Calculations on Ba1 Se4 Sr1 Tl4 [P2/m, monoclinic] with N12 yield a directionally averaged hole effective mass (harmonic mean) of 0.364 m_0.
Calculations on SnF4 [C2/c] with vdW-DF-cx (remark: doubtful) yield a directionally averaged hole effective mass (harmonic mean) of 1.338 m_0.
With r²SCAN+D3(BJ), we obtain for LiBiO2 [P4/nmm] a directionally averaged hole effective mass (harmonic mean) of 0.384 m_0 and a median optical transition energy of 4.606 eV.
With r²SCAN+D3(BJ), we obtain for O2BrF [Cc] (remark: doubtful: two programs disagree under rev-vdW-DF2) a directionally averaged hole effective mass (harmonic mean) of 1.730 m_0.
With rev-vdW-DF2, we obtain for Cl1 H2 La1 [R-3m, rhombohedral] a directionally averaged hole effective mass (harmonic mean) of 0.531 m_0, a Hill-averaged shear modulus G_H of 20.49 GPa, a Young's modulus (Voigt–Reuss–Hill average) of 51.25 GPa, a C11 of 114.8 GPa and a C12 of 32.95 GPa.
Calculations on Ga1 H1 Si1 Sr1 [P3m1, trigonal] ((10-10) biaxial strain, ε_∥ = +2.4%, ε_⊥ = 0) with MS2 (remark: doubtful) yield a directionally averaged hole effective mass (harmonic mean) of 0.211 m_0.
With DFT-r2SCAN, we obtain for C1 Cl1 N1 [I4mm, tetragonal] (pressure: 3 GPa) a directionally averaged hole effective mass (harmonic mean) of 1.252 m_0.
With TASK, we obtain for lutetium tantalate [Cmc21, orthorhombic] (+2% uniaxial strain parallel to [001]) a directionally averaged hole effective mass (harmonic mean) of 1.874 m_0.
Calculations on C6H6N2O2 [Pna21, orthorhombic] (pressure: 2 GPa) with PBEsol+D3 (remark: doubtful) yield a directionally averaged hole effective mass (harmonic mean) of 4.427 m_0.
Calculations on barium chromate [I41/a, tetragonal] (pressure: 5 GPa) with DFT-r2SCAN yield a directionally averaged hole effective mass (harmonic mean) of 2.127 m_0.
With DFT (LDA), we obtain for Mg1 Se1 Sn1 Te1 [P63mc, hexagonal] a directionally averaged hole effective mass (harmonic mean) of 0.425 m_0.
Calculations on Ge1 Hg1 Na2 S4 [I-42m, tetragonal] with vdW-DF yield a directionally averaged hole effective mass (harmonic mean) of 1.669 m_0.